Simulation summary

Q: What does r2SCAN give for the (01-11) surface of Na2BaS2 in P-3m1?
A: The surface energy is 0.34 J/m².

Q: What does r2SCAN give for the (010) surface of TaON in C2/m?
A: The surface energy is 1.11 J/m².